* monoclinic gallium sesquiselenide(010) slab, 17.5-Å-thick slab: HSE06@PBE electron affinity χ 3.8 eV
* zinc monosulfide (ZnS) in R3m, arsenic substituting for sulfur (site 1 of 3), 1/12 substitution: LDA substitution energy 2.7 eV
* HfZrS4, free-standing 2D crystal: PBEsol IP 6.3 eV
* CdHfO3 in R3c: PBEsol lattice constant a 5.524 Å, unit cell dimension c 14.38 Å